DFT results

Within r2SCAN+U, Ca2NiMoO6 [P21/c] is found to have a calculated band gap of 2.56 eV.
Within HSE06, Bi2Te2O7 [C2/m, monoclinic] is found to have a calculated band gap of 3.65 eV.
Within r2SCAN+rVV10, ordered NiSe0.5S0.5 [Pbcm, orthorhombic] is found to have a calculated band gap of 0.31 eV.
Within r2SCAN+rVV10, Ta2SbO7 [P21] is found to have a calculated band gap of 2.92 eV.
Within G0W0 with spin-orbit coupling, pyroxene-type BiGaO3 is found to have a calculated band gap of 3.30 eV.
BiTi11N11 (bismuth titanium nitride) [P4/nmm, tetragonal] was studied in r2SCAN, where its calculated band gap equals 0.00 eV.
Within r2SCAN+rVV10, Mg2Ti(CN2)N2 [P-3m1, trigonal] is found to have a calculated band gap of 1.17 eV.
TaMo4C (tantalum molybdenum carbide) [P2_13, cubic] was studied in r2SCAN, where its calculated band gap equals 0.00 eV.
Ba2Sr2MnFeTaWO12 [P-4, tetragonal] was studied in r2SCAN, where its calculated band gap equals 0.00 eV.
SrAuSF [Cmme, orthorhombic] was studied in HSE06, where its calculated band gap equals 1.89 eV.
Mg2MnVO4 [Pmma] was studied in r2SCAN+U, where its calculated band gap equals 2.25 eV.
BaNi2HfO6 (barium nickel hafnium oxide) [Immm, orthorhombic] was studied in r2SCAN+U, where its calculated band gap equals 0.91 eV.